Computed values

Compound & Symmetry & Case & Method & Remark & Result \\
\hline
Pt4Cu3Sn & I4/mmm & - & DFT-r2SCAN & - & mass per unit volume 15.57 g/cc; energy above the convex hull of competing phases 20 meV atom⁻¹; crystal binding energy relative to isolated atoms 4.99 eV atom⁻¹; DOS at the Fermi level 0.34 per eV per atom \\
Cu₂InBSe₄ & I4̄, tetragonal & - & r2SCAN+rVV10 & - & particle elongation (Gibbs–Wulff construction) 1.227; equilibrium crystal shape (ECS) flatness 1; largest {hkl} Wulff area fraction 57 %; Wulff-averaged surface energy 0.49 J m-2; E_f of a 5 nm nanoparticle -0.255 eV atom⁻¹; sphericity Ψ of the equilibrium particle shape 0.92 \\
Zr3CAs & Cmcm & - & DFT-r2SCAN & - & bulk modulus B 158 GPa \\
Hf₂ZrFe₉ & R3̄m, rhombohedral & (011̄2) surface plane & DFT-r2SCAN & - & WF 4.0 eV \\
Ag2SnTe2Se & Cmc21 & interstitial Na & a hydrogen-like model (on r2SCAN+rVV10's band mass) & a hydrogen-like estimate & donor level below the CBM 0.01 eV; depth of the deepest CTL from the closest band edge 0.01 eV \\
Li24CoNb7O32 & Cm & - & HSEsol & - & volume 9 Å³ per atom \\
ilmenite-type MgSnO3 & R-3 & neutral O vacancy & DFT-HSE06 & - & vacancy-induced Δμ_tot 0.00 μB \\
CsLuCdTe3 & Cmcm & - & the study of doping limits (r2SCAN+rVV10, against HSE06's band edges) & - & n-type doping limit (E_CBM − EF) 0.47 eV; p-type Fermi-level pinning energy above the valence-band maximum -0.33 eV; larger of the n-type and p-type doping limits 0.47 eV \\